First-principles data

SnTiC2 (space group No. 166) ((0001) biaxial strain, ε = -3.6%) was studied in PW91, where its density of electronic states g(E) within roughly 0.2 eV on either side of the Fermi level equals 0.240 states/eV per atom and its Fermi velocity averaged over the Fermi surface equals 5.140 10⁵ m/s.
W6Mo (space group No. 69) (uniaxial strain ε = -0.75% along [010]) was studied in r²SCAN+rVV10, where its density of electronic states g(E) within roughly 0.2 eV on either side of the Fermi level equals 0.410 states/eV per atom, its energy difference ΔE with respect to the unstrained lattice equals 1.252 meV per atom and its axial stress under uniaxial loading (tensile positive) equals -3.355 GPa.
PdCu4Al4Sn (space group No. 8) was studied in DFT (PBEsol) (remark: doubtful: the k-mesh, or the interpolation on it, may be too coarse), where its density of electronic states g(E) within roughly 0.2 eV on either side of the Fermi level equals 0.235 states/eV per atom.
Within revPBE, Bi2IrFeO6 (space group P4mm) is found to have a density of electronic states g(E) within roughly 0.2 eV on either side of the Fermi level of 0.402 states/eV per atom, a spin polarisation near the Fermi level of -44.58 % and a largest local spin magnetic moment μ_spin of 3.451 Bohr magnetons.
Within r2SCAN meta-GGA, PbSn (space group No. 221) is found to have a density of electronic states g(E) within roughly 0.2 eV on either side of the Fermi level of 0.602 states/eV per atom, a Fermi velocity averaged over the Fermi surface of 12.92 10⁵ m/s and an energy relative to the I-4m2 phase of 38.99 meV per atom.
Within DFT (PBEsol), CoNiSi4 (space group R-3m) (+2% biaxial strain in the (0001) plane) is found to have a density of electronic states g(E) within roughly 0.2 eV on either side of the Fermi level of 0.196 states/eV per atom and an energy difference ΔE with respect to the unstrained lattice of 11.03 meV per atom.
Within r²SCAN+rVV10, Ge2SiC (space group No. 8) (remark: doubtful: the k-mesh, or the interpolation on it, may be too coarse) is found to have a density of electronic states g(E) within roughly 0.2 eV on either side of the Fermi level of 0.334 states/eV per atom.
Hg4PbSiP4 (space group No. 38) (P = 4 GPa) was studied in r2SCAN meta-GGA, where its density of electronic states g(E) within roughly 0.2 eV on either side of the Fermi level equals 0.320 states/eV per atom.
Ga3PAsBi (space group No. 44) (at the lattice parameters of In3PAsBi) was studied in DFT (PBEsol) (remark: doubtful), where its density of electronic states g(E) within roughly 0.2 eV on either side of the Fermi level equals 0.127 states/eV per atom.
ZnGa2 (space group No. 123) was studied in DFT (PBE), where its density of electronic states g(E) within roughly 0.2 eV on either side of the Fermi level equals 0.330 states/eV per atom and its Fermi velocity averaged over the Fermi surface equals 11.42 10⁵ m/s.
Within DFT (PBE), CoCrF4 (space group No. 65) is found to have a density of electronic states g(E) within roughly 0.2 eV on either side of the Fermi level of 0.639 states/eV per atom, a spin polarisation near the Fermi level of 100 % and a largest local spin magnetic moment μ_spin of 3.358 Bohr magnetons.
FeWSn2 (space group No. 4) ((010) biaxial strain, ε = +2.4%) was studied in DFT (PBEsol), where its density of electronic states g(E) within roughly 0.2 eV on either side of the Fermi level equals 0.818 states/eV per atom, its spin polarisation near the Fermi level equals -45.70 %, its largest local spin magnetic moment μ_spin equals 2.154 Bohr magnetons, its energy difference ΔE with respect to the unstrained lattice equals 13.83 meV per atom and its direction-averaged in-plane stress σip (positive for tension) equals 4.748 GPa.
CuSn8Sb (space group C222) was studied in DFT (PBE) (remark: doubtful), where its density of electronic states g(E) within roughly 0.2 eV on either side of the Fermi level equals 0.572 states/eV per atom.
TeSe3 (space group No. 123) (+1.6% strain along the [001] axis, no transverse cell relaxation) was studied in r²SCAN+D3(BJ), where its density of electronic states g(E) within roughly 0.2 eV on either side of the Fermi level equals 0.509 states/eV per atom and its axial stress under uniaxial loading (tensile positive) equals 1.704 GPa.
AuAg2In (space group No. 225) (P = 3 GPa) was studied in PBE+D3(BJ), where its density of electronic states g(E) within roughly 0.2 eV on either side of the Fermi level equals 0.271 states/eV per atom and its Fermi velocity averaged over the Fermi surface equals 13.19 10⁵ m/s.
Within r2SCAN meta-GGA, AgBiO3 (silver bismuthate) (space group No. 148) (uniaxial strain ε = +2.4% along [0001]) is found to have a density of electronic states g(E) within roughly 0.2 eV on either side of the Fermi level of 0.590 states/eV per atom, an energy difference ΔE with respect to the unstrained lattice of 1.279 meV per atom and an axial stress under uniaxial loading (tensile positive) of 1.246 GPa.
1T-chromium diselenide ((0001) biaxial strain, ε = -3%) was studied in r2SCAN meta-GGA, where its density of electronic states g(E) within roughly 0.2 eV on either side of the Fermi level equals 0.468 states/eV per atom, its Fermi velocity averaged over the Fermi surface equals 4.602 10⁵ m/s, its spin polarisation near the Fermi level equals 58.12 % and its largest local spin magnetic moment μ_spin equals 2.787 Bohr magnetons.
ScZrTaV (space group No. 25) was studied in RPBE, where its density of electronic states g(E) within roughly 0.2 eV on either side of the Fermi level equals 1.048 states/eV per atom and its Fermi velocity averaged over the Fermi surface equals 3.146 10⁵ m/s.
Within DFT (PBE), NaSn3 (space group No. 221) (uniaxial strain ε = -2.4% along [001]) is found to have a density of electronic states g(E) within roughly 0.2 eV on either side of the Fermi level of 0.430 states/eV per atom.
Within DFT (PBE), Ge7C (space group No. 156) ((0001) biaxial strain, ε = -0.8%) (remark: doubtful: the k-mesh, or the interpolation on it, may be too coarse) is found to have a density of electronic states g(E) within roughly 0.2 eV on either side of the Fermi level of 0.089 states/eV per atom.
Cd2Au2O5 (space group P-3m1) was studied in DFT (PBEsol), where its density of electronic states g(E) within roughly 0.2 eV on either side of the Fermi level equals 0.566 states/eV per atom.
γ′-NbCo3 was studied in r2SCAN meta-GGA, where its density of electronic states g(E) within roughly 0.2 eV on either side of the Fermi level equals 0.749 states/eV per atom, its Fermi velocity averaged over the Fermi surface equals 3.045 10⁵ m/s, its Hill-averaged shear modulus GH equals 145.1 GPa, its Hill-averaged Young's modulus equals 366.4 GPa, its c11 equals 402.5 GPa and its c12 equals 184.9 GPa.
Within SCAN, Cu6InBi (space group Pmm2) (+3.6% biaxial strain in the (001) plane) is found to have a density of electronic states g(E) within roughly 0.2 eV on either side of the Fermi level of 0.285 states/eV per atom.
Within DFT (PBEsol), GaAlSb2 (space group C2/m) is found to have a density of electronic states g(E) within roughly 0.2 eV on either side of the Fermi level of 0.347 states/eV per atom and a Fermi velocity averaged over the Fermi surface of 9.655 10⁵ m/s.